Pb4At7I [Cm] by r2SCAN+rVV10 -> average distance from At to its 3 nearest neighbors 3.311 Å, average distance from I to its 3 nearest neighbors 3.250 Å